NaLiVBr6 (sodium lithium vanadium bromide) in No. 5 by r2SCAN+U+rVV10 → V–Br nearest-neighbor distance 2.46 Å, Li–Br nearest-neighbor distance 2.65 Å, Na–Br nearest-neighbor distance 2.91 Å